{"compound": "Si-Ge bond breaking by HF2⁻(aq) in SiGe modeled as a SiH(OH)2-GeH3 cluster", "system": "microsolvated by 3 extra waters, 1 mol/L etchant, associative route", "method": "r²SCAN-D4/SMD//B3LYP-D4", "remark": "this method missed its lab check", "reactant-complex free energy at 25 °C, referenced to the free reactants [kJ/mol]": 3.9, "free energy of the Si–F bond-forming transition state TS1 relative to the isolated reactants at 25 °C [kJ/mol]": 41.3, "Gibbs energy change from the separated reactants to the first intermediate (adduct) at 25 °C [kJ/mol]": 19.4, "Gibbs free energy of TS2 (Si–Ge bond cleavage) relative to the separated reactants at 25 °C [kJ/mol]": 27.1, "G_rel of intermediate 2 after bond scission and attachment of a new group to the center (25 °C, reference: separated reactants) [kJ/mol]": 0.1, "relative free energy of TS3 (3 H transfers, 25 °C, isolated reactants = 0) [kJ/mol]": -1.1}